a-InGaO (In:Ga = 1:2), Ga atom (bonded to 5 O at 1.87 to 2.06 Å), defect-free, melt-quenched sample 5 / DFT-r2SCAN (remark: such values missed their lab check; a learned potential made the glass) / quadrupole coupling C_Q of ⁷¹Ga -10.9 MHz / field-gradient asymmetry η 0.11
Ga2O3 with an amorphous structure, Ga atom (bonded to 4 O at 1.87 to 1.93 Å), defect-free, melt-quenched sample 6 / HSE06 on r²SCAN geometries (remark: such values missed their lab check; a learned potential made the glass) / quadrupole coupling C_Q of ⁷¹Ga -22.6 MHz
amorphous oxide with a metal composition of In:Ga:Zn = 3:2:1, Ga atom (bonded to 4 O; 2.84 Å from the defect) at an O vacancy holding two H (charge 0; as two H on metals; the missing O was bonded to 1 In, 1 Ga and 1 Zn; nearest metals Ga at 1.8 Å, Zn at 1.9 Å, In at 2.2 Å, Ga at 3.2 Å and Ga at 3.5 Å) / DFT-r2SCAN (remark: such values missed their lab check; a learned potential made the glass) / quadrupole coupling C_Q of ⁷¹Ga 20.4 MHz / field-gradient asymmetry η 0.86
amorphous oxide with a metal composition of In:Ga:Zn = 1:3:2, Ga atom (with a share of the trapped electrons; neighbours O at 1.85, 1.90 and 1.92 Å; nearest metal Ga at 2.44 Å; 1.75 Å from the defect) at an O vacancy (charge 0; the missing O was bonded to 1 In and 2 Ga; nearest metals Ga at 1.6 Å, Ga at 1.8 Å, In at 2.5 Å, Ga at 3.0 Å and Zn at 3.2 Å) / DFT-r2SCAN (remark: such values missed their lab check; a learned potential made the glass; the sign means little, as η is near 1) / quadrupole coupling C_Q of ⁷¹Ga -19.5 MHz / field-gradient asymmetry η 0.96
amorphous In-Ga oxide (In:Ga = 1:5), Ga atom (bonded to 5 O; 2.40 Å from the defect) at an O vacancy holding two H (charge +2; as one H on metal and a hydroxyl; the missing O was bonded to 3 Ga; nearest metals Ga at 1.9 Å, Ga at 1.9 Å, Ga at 3.1 Å, Ga at 3.8 Å and Ga at 3.9 Å) / LAK on r²SCAN geometries (remark: such values missed their lab check; a learned potential made the glass) / quadrupole coupling C_Q of ⁷¹Ga -20.2 MHz
a-InGaZnO4 obtained at a quenching rate of 3 K ps⁻¹, Ga atom (neighbours O at 1.85, 1.88, 1.92, 1.94 and 2.23 Å; nearest metal Zn at 2.91 Å; 2.34 Å from the defect) at an O vacancy (charge +2; the missing O was bonded to 2 In and 1 Ga; nearest metals Ga at 2.3 Å, In at 2.5 Å, Zn at 2.6 Å, In at 2.9 Å and Zn at 3.2 Å) / LAK on r²SCAN geometries (remark: such values missed their lab check; a learned potential made the glass; includes a lasting rearrangement of the glass) / quadrupole coupling C_Q of ⁷¹Ga -28.9 MHz / field-gradient asymmetry η 0.48
a-GaZnO (Ga:Zn = 2:1), Ga atom (bonded to 4 O; 2.91 Å from the defect) at interstitial H (charge -1; as H on metal; nearest metals Ga at 1.6 Å, Zn at 1.8 Å, Ga at 2.9 Å, Ga at 3.2 Å and Zn at 3.2 Å) / LAK on r²SCAN geometries (remark: such values missed their lab check; a learned potential made the glass; usually not the lowest form at this charge) / quadrupole coupling C_Q of ⁷¹Ga -15.0 MHz
a-GaZnO (Ga:Zn = 5:1), Ga atom (bonded to 4 O at 1.85 to 1.88 Å), defect-free, melt-quenched sample 6 / HSE06 on r²SCAN geometries (remark: such values missed their lab check; a learned potential made the glass) / quadrupole coupling C_Q of ⁷¹Ga 14.0 MHz
amorphous oxide with a metal composition of In:Ga:Zn = 2:3:1, Ga atom (bonded to 5 O; 3.99 Å from the defect) at an O vacancy with one H 2.5 Å away (charge -1; as H on metal; the missing O was bonded to 2 In, 1 Ga and 1 Zn; the metals nearest to the vacant site are In at 1.6 Å, Ga at 1.7 Å, Zn at 2.3 Å, In at 2.6 Å and In at 3.5 Å) / DFT-r2SCAN (remark: such values missed their lab check; a learned potential made the glass; metals trap two of the electrons, and in HSE06 such forms are almost never as stable as charge +1; the sign means little, as η is near 1) / quadrupole coupling C_Q of ⁷¹Ga -12.3 MHz / field-gradient asymmetry η 0.98
amorphous oxide with a metal composition of In:Ga:Zn = 1:4:1, Ga atom (bonded to 4 O; 3.92 Å from the defect) at an O vacancy holding one H (charge +1; as H on metal; the missing O was bonded to 3 Ga; nearest metals Ga at 1.8 Å, Ga at 2.0 Å, Ga at 2.5 Å, Ga at 3.4 Å and In at 3.6 Å) / LAK on r²SCAN geometries (remark: such values missed their lab check; a learned potential made the glass) / quadrupole coupling C_Q of ⁷¹Ga -17.8 MHz
a-GaZnO (Ga:Zn = 1:1), Ga atom (bonded to 4 O; 3.40 Å from the defect) at an O vacancy with one H 2.8 Å away (charge -1; as H on metal; the missing O was bonded to 2 Ga and 1 Zn; the metals nearest to the vacant site are Ga at 1.5 Å, Zn at 1.9 Å, Ga at 2.1 Å, Zn at 3.3 Å and Ga at 3.4 Å) / DFT-r2SCAN (remark: such values missed their lab check; a learned potential made the glass; metals trap two of the electrons) / quadrupole coupling C_Q of ⁷¹Ga -15.9 MHz / field-gradient asymmetry η 0.82
amorphous oxide with a metal composition of In:Ga:Zn = 2:1:2, Ga atom (bonded to 4 O; to 5 O without the defect; 3.35 Å from the defect) at an O vacancy with one H 3.2 Å away (charge -1; as H on metal; the missing O was bonded to 1 In, 1 Ga and 2 Zn; the metals nearest to the vacant site are Ga at 1.5 Å, In at 1.9 Å, Zn at 2.2 Å, In at 3.0 Å and In at 3.6 Å) / LAK on r²SCAN geometries (remark: such values missed their lab check; a learned potential made the glass; metals trap two of the electrons, and in HSE06 such forms are almost never as stable as charge +1) / quadrupole coupling C_Q of ⁷¹Ga -20.8 MHz